formula  space group  functional  result
Ca2Pd6Sb  C2/m, monoclinic  r²SCAN  PDOS(E_F) of calcium 3d orbitals per eV per atom of Ca 0.20; PDOS(E_F) of palladium 4d orbitals per eV per atom of Pd 0.30; PDOS(E_F) of antimony 5s orbitals per eV per atom of Sb 0.084; PDOS(E_F) of antimony 5p orbitals per eV per atom of Sb 0.69
KMnO2  P21/m, monoclinic  r2SCAN+U  300 K effective density of valence-band states N_V 9.9e+20 per cm³; E(VB) − E(VB−1) in the spin channel of the valence-band maximum 0.00 eV; absolute energy difference between the majority- and minority-spin VBMs 0.05 eV
ScAgZn4  P6/mmm  r²SCAN  bulk elastic modulus 91 GPa
YbFeGe  C2/m, monoclinic  r²SCAN  Yb 5d orbital occupancy per atom 1.9; centroid of the occupied Yb 5d PDOS (E_F = 0) -3.02 eV; Yb 4f orbital occupancy per atom 13.7; centroid of the occupied Yb 4f PDOS (E_F = 0) -0.38 eV; Fe 3d orbital occupancy per atom 6.7; centroid of the occupied Fe 3d PDOS (E_F = 0) -2.78 eV
MoPt6Cu  P4/mmm  r²SCAN  mean atomic volume 14.8 Å3/atom
Sr2Ga2F10·H2O  Cmce  HSE06  computed lowest direct bandgap 8.14 eV; bandgap calculated with spin–orbit coupling (SOC) 8.14 eV
ZrVSe4  C2/m, monoclinic  r2SCAN+rVV10  second-order elastic constant C44 32.3 GPa; second-order elastic constant C55 23.7 GPa; second-order elastic constant C66 13.2 GPa; second-order elastic constant C15 -9.6 GPa; second-order elastic constant C25 -2.5 GPa; second-order elastic constant C35 -21.7 GPa
Cu2HgSiTe2Se2  C2, monoclinic  r2SCAN+rVV10 shifted to the HSE06 gap  n (λ = 589 nm, E nearly ⊥ ab) 3.63; b-axis refractive index at 589 nm 3.66; n(589 nm) at 4° from the a axis 3.76
Sc3SiN2  P63/mmc, hexagonal  r²SCAN  bulk elastic modulus 153 GPa
Sc2IrCuGa4  Amm2  r²SCAN  imaginary dielectric function ε_2 (interband only) at 3 eV 16; imaginary dielectric function ε_2 (interband only) at 5 eV 9.6
CsTlAg2Cl4  I222, orthorhombic  r2SCAN+rVV10  effective electron mass in the b direction 1.1 m_0; electron effective mass along the c axis 1.2 m_0; electron effective mass along a 1.4 m_0
YTa2Fe3  P4/mmm, tetragonal  r²SCAN  Fermi-level DOS including spin-orbit effects 0.46 per eV per atom; cohesive energy with SOC 5.43 eV per atom
KO2  Immm, orthorhombic  HSE06  magnitude of the largest O magnetic moment within atomic spheres 0.32 Bohr magnetons
Rh4Sb  I4/m, tetragonal  r²SCAN  spectral width of the indefinite-permittivity range 0.00 eV; ⟨ε_2^inter⟩ (800–2500 nm) 73
U2I6Br  P1, triclinic  r2SCAN+U shifted to the HSE06 gap  n at 589 nm along the indicatrix axis 8° from the crystallographic c axis 1.97; n(589 nm) at 22° from the a axis 2.03; refractive index at 589 nm nearly normal to the ac plane 2.06
Nb3B4  Immm, orthorhombic  r²SCAN  imaginary dielectric function ε_2 (interband only) at 0.5 eV 56; imaginary dielectric function ε_2 (interband only) at 0.75 eV 43; imaginary dielectric function ε_2 (interband only) at 1 eV 29; imaginary dielectric function ε_2 (interband only) at 1.25 eV 25; imaginary dielectric function ε_2 (interband only) at 1.5 eV 22; imaginary dielectric function ε_2 (interband only) at 2 eV 18
HfRhIrIn  I-4m2, tetragonal  r²SCAN  C_abs/V of a small sphere in water (400–700 nm) 14 μm²/μm³; C_abs/V of a small sphere in water (700–1350 nm) 3.5 μm²/μm³
Ba4BiAsBr2  P2/m  r2SCAN+rVV10  shortest Ba–As bond length 3.27 Å; shortest Ba–Bi bond length 3.40 Å; shortest Ba–Br bond length 3.47 Å
Nb3TeBr3Cl4  P3m1, trigonal  r2SCAN+rVV10  hole effective mass m_h* in the (001) plane 12 m_0; hole effective mass along the c axis 9.3 m_0
CoVS2  Pnma, orthorhombic  HSE06  computed single-spin-channel band gap 0.93 eV
AgSe6Br2  P-1, triclinic  r2SCAN+rVV10  magnetic moment 0.00 Bohr magnetons per atom
CoFeRhSe4  P4122, tetragonal  HSE06  computed band gap 1.16 eV
Bi2TeSeBr2  P3m1, trigonal  r2SCAN+rVV10  Bi 6s orbital occupancy per atom 2.0; occupied Bi 6s band centre relative to the VBM -10.18 eV; Bi 6p orbital occupancy per atom 2.3; Te 5s orbital occupancy per atom 1.9; occupied Te 5s band centre relative to the VBM -10.18 eV; Te 5p orbital occupancy per atom 4.2
CaAuAl  P-62m  r²SCAN  unscreened intraband plasma energy 4.72 eV; minimum Drude plasma frequency over polarization directions 4.65 eV; lowest bulk plasmon energy 12.59 eV; −Re(ε)/Im(ε) at a wavelength of 633 nm 0.31; percentage of solar radiation absorbed by an opaque slab 36 %; visible light transmittance of a 10 nm film 30 %